- intermetallic CoPt₅, (110) surface slab, thickness ≈ 8 Å, indexed as {100} in the underlying cubic cell, Ir substituted for the outermost Co: LDA work function 5.71 eV
- Sr2MgPt2Sn3 in Cm, (010) surface, 4.4 Å film: vdW-DF3-opt1 (remark: doubtful: it includes the strain energy of another functional's geometry) γ_surf 0.99 J/m^2
- hafnium zirconium tantalum nitride (Hf₃Zr₃TaN₈) in R3̄m, No. 166, neutral hafnium-site vacancy, 30-atom supercell: r2SCAN N(E) within ~0.4 eV of E_F 0.208 states/eV per atom
- yttrium scandium antimonide (Y₄ScSb₅) in I4/m, No. 87, (100) slab, d_slab = 9.6 Å: HSE06 (remark: doubtful: it includes the strain energy of another functional's geometry) γ_surf 0.80 J/m^2
- zirconium platinum silicide (Zr₂PtSi₂) in P4/mbm, No. 127, (100) slab, d_slab = 6.3 Å: r2SCAN+SOC electron affinity (EA) 3.68 eV
- Li2TiN2 in P-3m1, (11-20) surface, 6.1 Å film: rev-vdW-DF2 E_vac − E_VBM 4.07 eV
- Cd2SeTe in I-42d, (110) surface, 6.7 Å film: HSE06 electron affinity (EA) 3.69 eV
- sodium barium nitride (Na₁₆Ba₆N) in Im3̄m, No. 229, neutral barium-on-sodium antisite defect (6-fold site), 46-atom supercell: HSE06 N(E) within ~0.4 eV of E_F 0.682 states/eV per atom